Calculated properties

crystal & space group & system & functional & calculated band gap [eV] \\
\hline
Sc2Al3BN6 & R3 & +2% biaxial strain in the (0001) plane & hybrid DFT (HSE06) & 4.23 \\
BaAl$_{4}$O$_{7}$ & No. 15 & - & HSE12s & 5.74 \\
MgZr$_{2}$Mo & No. 123 & uniaxially strained by +2.25% along [001], zero transverse strain & DFT-LDA & 0.00 \\
AgAlSiTe$_{4}$ & No. 82 & under uniaxial strain of +2.4% in the [001] direction & DFT (PBEsol) & 0.86 \\
SO$_{2}$ & No. 1 & - & r2SCANh & 3.71 \\
LaClAt2 & R3m & +2% biaxial strain in the (0001) plane & DFT-LDA & 1.86 \\
Rh$_{5}$NiAl$_{6}$ & No. 65 & - & hybrid DFT (HSE06) & 0.00 \\
TaSn$_{3}$S$_{8}$ & No. 164 & - & HSE03 & 0.00 \\
Li4HfS4 & I-42m & - & DFT (PBEsol) & 3.05 \\
C$_{20}$H$_{14}$F$_{4}$O$_{4}$ & No. 2 & under 1 GPa pressure & r2SCAN+D3(BJ) & 2.57 \\
MgTaNi$_{2}$ & No. 123 & - & HSEsol & 0.00 \\
Cd5Mg2Te7 & R3m & -2.4% uniaxial strain along [0001], other dimensions held & hybrid DFT (HSE06) & 1.89 \\